First-principles data

[r2SCAN+rVV10] C18H32Cl2N2O4 (P-1): mean Bader charge (C) = 0.29 e, mean Bader charge (H) = 0.07 e, mean Bader charge (O) = -1.21 e, mean Bader charge (N) = -1.07 e, mean Bader charge (Cl) = -0.27 e
[DFT (r2SCAN)] RbRhSeS (R3m): mean Bader charge (Rb) = 0.77 e, mean Bader charge (Rh) = 0.47 e, mean Bader charge (Se) = -0.51 e, mean Bader charge (S) = -0.74 e
[DFT (r2SCAN)] La2Pd3ZnAs4 (P-4m2): mean Bader charge (La) = 1.63 e, mean Bader charge (Pd) = -0.48 e, mean Bader charge (Zn) = 0.36 e, mean Bader charge (As) = -0.55 e
[r2SCAN+rVV10] Fr3RhCl6 (C2/m): mean Bader charge (Fr) = 0.88 e, mean Bader charge (Rh) = 1.04 e, mean Bader charge (Cl) = -0.62 e
[DFT (r2SCAN)] Y6Pd2Zn (Immm): mean Bader charge (Y) = 1.11 e, mean Bader charge (Pd) = -2.20 e, mean Bader charge (Zn) = -2.24 e
[DFT (r2SCAN)] RuP3O9 (P-1): mean Bader charge (Ru) = 1.72 e, mean Bader charge (P) = 3.88 e, mean Bader charge (O) = -1.48 e
[DFT (r2SCAN)] YAu4Ga2Al (R-3m): mean Bader charge (Y) = 1.79 e, mean Bader charge (Au) = -1.13 e, mean Bader charge (Ga) = 0.39 e, mean Bader charge (Al) = 1.95 e
[r2SCAN+rVV10] C10H9N3OS (P-1): mean Bader charge (C) = 0.23 e, mean Bader charge (H) = 0.22 e, mean Bader charge (O) = -1.27 e, mean Bader charge (N) = -1.01 e, mean Bader charge (S) = 0.00 e